## Ti2MnB2 (P4/mbm)
r2SCAN meta-GGA results
modulus of rigidity (G): 196 GPa
modulus of elasticity: 462 GPa
Poisson's ratio: 0.18
ρ: 5.54 g/cm3
incompressibility K: 238 GPa
universal elastic anisotropy (A_U): 0.08

## tetragonal IrNi₂Ta₂ (P4/mbm)
r2SCAN meta-GGA results
modulus of rigidity (G): 134 GPa
modulus of elasticity: 346 GPa
Poisson's ratio: 0.29
ρ: 16 g/cm3
incompressibility K: 273 GPa
universal elastic anisotropy (A_U): 0.04